Computed values

## CeN in Fm-3m, P substituting for N, 6.25% P
MS0 results
average DOS within approximately ±0.4 eV of the Fermi level: 1.123 states/eV per atom

## Pt2Ni12Ge7 in P-6, #174
LDA results
average DOS within approximately ±0.4 eV of the Fermi level: 0.474 states/eV per atom